First-principles data

1. rock-salt lead selenide(110) surface, 8.6 Å thick layer: PBE (remark: doubtful: it includes the strain energy of another functional's geometry) surface energy per unit area 0.25 J/m2
2. α-gallium oxide(0001) surface, 6.7 Å thick layer: PBEsol surface energy per unit area 1.02 J/m2
3. ordered NbAs0.5P0.5(100) surface (Imm2), 10.2 Å thick layer: r2SCAN (remark: doubtful: it includes the strain energy of another functional's geometry) surface energy per unit area 2.50 J/m2
4. ordered Ga0.2Al0.8As(100) surface (Imm2), 6.0 Å thick layer: LDA (remark: doubtful: it includes the strain energy of another functional's geometry) surface energy per unit area 0.94 J/m2
5. Ga2AlAs3(100) surface (Imm2), 10.1 Å thick layer: rev-vdW-DF2 (remark: doubtful: it includes the strain energy of another functional's geometry) surface energy per unit area 0.80 J/m2
6. Ba3Al2Si2(010) surface (Immm), 10.0 Å thick layer: PBEsol surface energy per unit area 0.75 J/m2
7. ordered Hg0.5Zn0.5Se(11-20) surface (R3m), 4.2 Å thick layer: PBE surface energy per unit area 0.13 J/m2
8. beta-mercury sulfide(110) surface, 10.4 Å thick layer: WC (remark: doubtful: it includes the strain energy of another functional's geometry) surface energy per unit area 0.36 J/m2